formula, space group, system, functional, remark, result
GaAs (gallium arsenide), -, "Ta interstitial (Ta_i), charge +2, spin 3/2, about Td symmetry, nucleus: As with 4 Ga at 2.37 to 2.47 Å, 5.05 Å from the atom with the most spin, mean of 4 alike", PBEsol on HSE06 geometries, -, CQ(⁷⁵As) 57.4 MHz; local spin population from Voronoi analysis 0.008 electrons
intermediate in the gas-phase ligand-exchange reaction ScBr3 + TiCl4 → ScBr2Cl + TiBrCl3, -, "2S+1 = 1, both reactant-side and product-side bonds present", ωB97X-D3(BJ), -, Sc-Br internuclear distance for the bond broken in going from reactants to products 2.58 Å; Mayer bond order of the reaction's scissile Sc–Br bond 0.58; Ti-Cl internuclear distance for the bond broken in going from reactants to products 2.54 Å; Mayer bond order of the reaction's scissile Ti–Cl bond 0.53; Sc-Cl internuclear distance for the bond formed in going from reactants to products 2.39 Å; Mayer bond order (MBO) of the Sc–Cl bond created during the reaction 0.66
intermediate in the aqueous cleavage of the Si-H bond of SiH(SiH3)2-H (a cluster model of silicon) by F⁻, -, "6 further explicit waters, etchant at 1 mol/L, associative path; at this point: adduct", ωB97M-V/SMD//B3LYP-D4, -, Wiberg bond order (WBO) of the silicon–hydrogen bond to the leaving group 0.91; partial charge on the central Si from IAO population analysis 0.46 e; IAO-derived partial atomic charge on the H being displaced -0.17 e; Wiberg index of the Si–F bond just formed 0.23
dissociative electron attachment to gas-phase TaCl4(NiPr2) yielding Cl⁻ and TaCl3(NiPr2), -, -, PBE0-D3(BJ)//ωB97X-D3(BJ), not checked against measurements, thermodynamic threshold energy at 0 K 0.14 eV
"H-covered Nb(110) at a coverage of 9.8 H atoms/nm², starting from the clean surface", -, "reaction 1/2 H2(g) → H(surface), 0.92 nm^2 surface supercell", rev-vdW-DF2//r²SCAN+rVV10, r2SCAN+rVV10 missed its lab check, average ΔE of reaction over the coverage range from zero to the present coverage -0.93 eV; mean ΔE_rxn from 6.5 nm⁻² up to this coverage -0.88 eV
MgO (magnesium oxide), -, "B at the Mg position neighboring B at the Mg position (BMg–BMg), charge -1, spin 1/2, about C2v symmetry, nucleus: B with 2 O at 1.44 to 1.50 Å, 1 B at 1.55 Å and 1 Mg at 2.39 Å, part of the defect and with the most spin, mean of 2 alike", PBEsol on HSE06 geometries, -, isotropic ¹¹B hyperfine coupling constant -0.26 MHz; axial part b of the boron-11 hyperfine tensor (where A∥ = a + 2b) 25.2 MHz; nuclear quadrupole coupling constant of ¹¹B -2.41 MHz; local spin population from Voronoi analysis 0.301 electrons
α-cristobalite SiO2(101) surface with 4.9 single silanol groups/nm², -, "reaction Ge-O-H* + TiCl4 → Ge-O-TiCl3* + HCl (next cycle's ligand exchange; following O-H* + GeCl4 → O-GeCl3* + HCl and then O-GeCl3* + H2O → O-GeCl2(OH)* + HCl and then O-GeCl2(OH)* + H2O → O-GeCl(OH)2* + HCl and then O-GeCl(OH)2* + H2O → O-Ge(OH)3* + HCl; the grafted Ge is bonded to one O of the surface), slab area 1.63 nm² per cell", transition-state theory on HSE06-D3(BJ)//r²SCAN+rVV10, r2SCAN+rVV10 missed its lab check on barriers, "log10 k for the surface reaction of the adsorbed reactant (k in s⁻¹, 300 °C) 7.5; log10 k for the surface reaction of the adsorbed reactant (k in s⁻¹, 400 °C) 8.4"
the aqueous cleavage of the Si-Si bond of SiH2(SiH3)-SiH3 (a cluster model of silicon) by HF, -, "4 further explicit waters, etchant at 1 mol/L, direct path with no adduct", DLPNO-CCSD(T)/CBS//B3LYP-D4 plus ωB97M-V/SMD solvation, this method missed its lab check, maximum Gibbs energy rise from the reactants or any minimum to a later transition state at 25 °C 122.0 kJ/mol; common logarithm of the transition-state theory (TST) rate per bond per second in 1 molar etchant at 25 °C -8.6
γ-InSe, R3m, interstitial Co, r²SCAN+rVV10 with HSE06 band edges, a lower state may be missing, "ZPL (h⁺ capture at q = 0) 0.87 eV; dFC (hole capture, initial charge state 0) 0.59 eV"
short-circuited W(110)/Hf0.5Zr0.5O2(001)/W(110) capacitor with a polar Pca2_1 film, -, "8 cation planes thick, ordered alloy, bcc W strained to fit the film, abrupt single-domain model, polarization counted from cubic fluorite, with Ti in place of the metal of the electrode's first plane at its top interface, polarized toward the top interface, planes counted from the interface that the polarization points away from", r²SCAN+rVV10, not checked against measurements, local density of states at the Fermi energy in cation plane 1 0.14 per eV per cation; local density of states at the Fermi energy in cation plane 2 0.0095 per eV per cation; local density of states at the Fermi energy in cation plane 3 0.00064 per eV per cation; local density of states at the Fermi energy in cation plane 4 0.00020 per eV per cation; local density of states at the Fermi energy in cation plane 5 0.0013 per eV per cation; local density of states at the Fermi energy in cation plane 6 0.019 per eV per cation
"HfO2(-111) in its monoclinic phase, terminated by 2.3 terminal and 2.3 bridging OH per square nanometre, with HCl then added at 0.8 per square nanometre", -, "recoil ejection of HfCl from the surface, HfCl with 6 Hf-O bonds to the surface given 14.87 eV of translational energy straight out along the normal, its Hf starting 2.41 Å under the highest atom, single run in a 1.31 nm² cell at 0 K", r²SCAN molecular dynamics, "may be off, as the trajectory didn't conserve energy well", ejection angle from the surface normal as the HfClO(OH) clears the surface 33 °; lateral center-of-mass kinetic energy of HfClO(OH) upon detachment from the surface 0.22 eV; kinetic energy of the HfClO(OH) group about its centre of mass as it comes free 0.43 eV; kinetic energy in the slab upon escape of the HfClO(OH) species 2.53 eV; maximum displacement magnitude among slab atoms when the HfClO(OH) has just cleared the surface 2.63 Å
AlN(0001) with 3/4 ML of F (1 ML = one per top-layer Al atom), -, "surface Al atom (bonded to 3 N and F; 1.8 Å below the adsorbate-free surface's top heavy atom; one of 2 alike) beside intact adsorbed SiH4, θ = 1.00 nm⁻²", r²SCAN ΔSCF on r²SCAN+rVV10 geometries, "its lab check passed, but had no case like this; the slab has an unscreened polarization field; the slab's own field lowers the top's lines by roughly 0.55 eV against the substrate's; its calibration, in a metal, may not carry over; a bond of the surface opens", binding energy Eb of the aluminum 2p3/2 level with respect to the vacuum level of the surface without adsorbates (calibrated to one measured line) 80.90 eV
subsurface interstitial C under the N-terminated ε-TaN(10-11) surface, -, "1.2 C atoms/nm², most stable site up to 2.15 Å deep", rev-vdW-DF2, "a host atom moved far off its site; metastable, as a structure with a displaced host atom lies lower", vertical offset of C above the highest atoms of the clean substrate -0.72 Å; minimum C–N interatomic distance 1.46 Å; minimum C–Ta interatomic distance 2.13 Å; q_Bader(C) -0.85 e
"Σ5 (310) symmetric tilt grain boundary about the [001] axis in L12 Al3Sc, with Co substituting for Sc", -, 1.89 solute atoms/nm², LAK + Landauer transport, the same calculation in r2SCAN missed its lab check on pure metals' clean boundaries; may not be converged, added area-specific resistance vs. the undoped boundary 0.34 fΩ m²; specific resistance (resistance × area) 2.15 fΩ m²; mean electron reflection probability 55.4 %; conductance per area from the Landauer formula 0.2572 ×10¹⁵ S/m²
"Ge(111) with a full layer of Br, one on each top Ge atom", -, "etch step (*Ge)3GeBr + Cl2(g) → (*Ge)2GeBrCl + *GeCl (Cl2 breaking the Ge-Ge back bond), 1.25 nm^2 surface supercell", rev-vdW-DF2//r²SCAN+rVV10, not checked against measurements; an adsorbed atom ends beneath the surface, minimum ΔE_rxn over the sites sampled (separated reactants → product) 0.72 eV
amorphous In-Ga-Zn-O (In:Ga:Zn = 10:1:1), -, "O atom (neighbours Ga at 1.98 Å (which has 4 O), In at 2.10 Å (5 O), Zn at 2.11 Å (4 O); 2.47 Å from the defect) at an O vacancy holding one H (charge +1; as H on metal; the missing O was bonded to 1 In, 1 Ga and 1 Zn; nearest metals Ga at 1.8 Å, Zn at 2.0 Å, In at 2.2 Å, In at 3.3 Å and In at 3.7 Å)", LAK ΔSCF on r²SCAN geometries, "not checked against measurements; a learned potential made the glass; the structure isn't a minimum in HSE06; without the cell's charged background, about 0.2 eV higher per unit of positive charge", XPS chemical shift ΔEb of the O 1s level relative to its mean in the defect-free film 0.01 eV